Calculated properties

We ran DFT-LDA on BaMg14Ga in Amm2 and found that its density of states within about 0.4 eV of the Fermi level is 0.479 states/eV per atom. We ran r2SCAN meta-GGA on Li2BrCl in P4/mmm (remark: doubtful) and found that its hole mass (harmonic mean over directions) is 1.177 m_e. We ran DFT (PBEsol) on trigonal TiGe3O8 in P3m1 (remark: doubtful) and found that its mean distance to the nearest neighbour is 1.731 Å, its lattice constant a is 5.678 Å, its lattice constant c is 9.334 Å and its mean distance from Ge to its 4 nearest neighbours is 1.728 Å. We ran DFT (PBE) on the (010) facet of monoclinic InGa2Al2As5 (indium gallium aluminum arsenide) in Cm (8.2 Å film) and found that its electron affinity is 3.95 eV. We ran DFT (PBE) on a neutral Al vacancy in Ti2AlC MAX phase in P63/mmc (32-atom cell) and found that its mean outward shift of the defect site's first shell of neighbours is 0.006 Å and its largest shift of a host atom is 0.029 Å. When the (100) facet of tetragonal Co2ZrSi2 (cobalt zirconium silicide) in I4/mmm (7.4 Å film) is calculated with PET-OMat-S (machine-learned potential), the surface energy is 2.42 J/m2. When hexagonal ordered Hf0.5Zr0.5N in P-6m2 is calculated with DFT (PBEsol), the theoretical band gap is 0.00 eV. We ran DFT (PBEsol) on tetragonal Al2InGaSb4 (aluminum indium gallium antimonide) in P-42m and found that its theoretical band gap is 0.30 eV.